First-principles data

Formula & Symmetry & Theory & Result \\
\hline
Pt$_4$NbW$_3$ & No. 139 & PET-MAD-S 1.6 (machine-learned potential) & bulk modulus B$_0$ 266 GPa \\
Li$_2$TlGaSe$_4$ & No. 82 & evGW0@r²SCAN & calculated bandgap 2.65 eV \\
BiIn$_3$S$_2$Te$_4$ & No. 160 & rVV10 & E$_{form}$ -0.29 eV atom⁻¹ \\
Ge$_3$Si$_2$C$_3$ & No. 42 & DFT (r2SCAN) & unit-cell parameter a 6.696 Å; cell length b 6.779 Å; lattice parameter c 9.423 Å; crystallographic density D$_x$ 4.816 g/cm^3; nearest-neighbor distance averaged over all atoms 1.993 Å \\